formula, symmetry, system, expt., method, remark, E_form [eV atom⁻¹]
Sn3Si2Ge3, Cm, -, -, DFT-r2SCAN, -, 0.2
CdHfCl6, R3, "free-standing 2D crystal, 1L", -, PBE+D3(BJ), -, -1.6
Mg8SnSi2Ge, I4/mmm, -, -, DFT (LDA), doubtful: it includes the strain energy of another functional's geometry, -0.2
Y2CaSe4, Fd-3m, -, -, DFT-PBE, -, -1.9
K2NaAlF6, Fm-3m, -, -, r2SCAN+D3(BJ)-ATM, -, -3.5
rhombohedral SbI3, R-3, -, "formation enthalpy = -23 kcal/mol (BiI3 type, 298 K)", DFT (LDA), doubtful: it includes the strain energy of another functional's geometry, -0.7
MnFeTa2O8, Cm, -, -, DFT-PBEsol, -, -2.4
litharge (PbO), -, "free-standing 2D crystal, 1L", -, RPBE, doubtful: it includes the strain energy of another functional's geometry, -1.0
HfTiSi2, P2_1/m, -, -, PET-OMat-S (machine-learned potential), -, -0.8
Al6Te3Se2S, -, free-standing 2D crystal, -, MACE-MPA-0 (machine-learned potential), -, -0.6
In2Ga2SbP3, R3m, -, -, DFT-PBE, -, -0.2
GaInO3, Cm, -, -, DFT-PBE, -, -1.6
Hf2Se3S, -, free-standing 2D crystal, -, DFT-PBE, -, -1.4
MoNiSi, F-43m, -, -, DFT-PBE, -, 0.0
InAl3N2AsP, Pm, -, -, PET-MAD-S 1.6 (machine-learned potential), -, -0.6
Al8As3PSb4, R3m, -, -, rSCAN, doubtful: it includes the strain energy of another functional's geometry, -0.4